Cr4C3N (P-6m2)
functional: GGA-PBEsol
formation energy: -0.33 eV atom⁻¹

Zr3Ni2Si3 (Cmcm), (010) facet, no spin
functional: r²SCAN
WF: 3.22 eV

ScTaGe (P-62m), (20-21) facet
functional: r²SCAN
remark: perhaps lowered by a distortion
surface energy γ: 1.81 J m-2

Ga11Al12Ge2As23 (P3m1)
functional: G0W0@r2SCAN, before the exciton
calculated fundamental gap from G0W0 without electron–hole interaction: 0.85 eV

K3Li4Ba4Zn4InF24 (P-43m)
functional: r²SCAN
volume per atom: 13.1 Å³/atom

half-Heusler NbCoSb
functional: r2SCAN+rVV10
volume per atom: 17.4 Å³/atom

Ta(SeO3)F3 (P3)
functional: vdW-DF-cx
volume per atom: 14.7 Å³/atom

LaAcN2 (Pc), no spin
functional: r2SCAN+rVV10
formation energy: -1.47 eV atom⁻¹